| Crystal | Space group | Method | Mean imaginary part of the interband dielectric function from 800 to 2500 nm |
|---|---|---|---|
| hexagonal LaY2Al6 | P6/mmm, #191 | r²SCAN | 25 |
| orthorhombic Pt3Ag7 | Amm2, #38 | r²SCAN | 37 |
| rhombohedral RhTi3Te6 | R-3, #148 | r²SCAN | 28 |
| hexagonal V4AuZnC2 | P-6m2, #187 | r²SCAN | 45 |
| NdPd2As2 | I4/mmm | r²SCAN | 29 |
| orthorhombic HfTiB3 | Cmcm, #63 | r²SCAN | 24 |
| orthorhombic ZrNbAs | Pnma, #62 | r²SCAN | 36 |
| tetragonal BaAg2AlTe4 | I-42m, #121 | r2SCAN+rVV10 | 5.7 |
| tetragonal Sc5Ru4Pb | P4/mmm, #123 | r²SCAN | 40 |
| orthorhombic SrCaSi2 | Amm2, #38 | r²SCAN | 8.4 |
| rhombohedral Sc2BiP | R-3m, #166 | r²SCAN | 12 |
| orthorhombic Sc2Os5B4 | Pbam, #55 | r²SCAN | 11 |
| tetragonal Y2CoCuC | P4/mmm, #123 | r²SCAN | 23 |
| La2Rh5P2 | P4/mmm | r²SCAN | 39 |
| Mg2Pd5Te | Pbam | r²SCAN | 32 |
| tetragonal MnCoRh2 | P4/mmm, #123 | r²SCAN | 31 |
| Sr2Pt2Bi | C2/c | r2SCAN+rVV10 | 18 |
| trigonal BaLaNi2P2 | P-3m1, #164 | r²SCAN | 18 |
| Ta4CTe5 | C2/m | r²SCAN | 19 |
| orthorhombic Ca4AuGe3 | Pmm2, #25 | r²SCAN | 14 |
| rhombohedral Sc4AgZn3 | R-3m, #166 | r²SCAN | 12 |
| monoclinic Pd2Au2Zn7 | C2/m, #12 | r²SCAN | 44 |
| ZrCuAs2 | P4/nmm | r²SCAN | 27 |
| monoclinic Sr2YZrAs4 | P2/m, #10 | r2SCAN+rVV10 | 13 |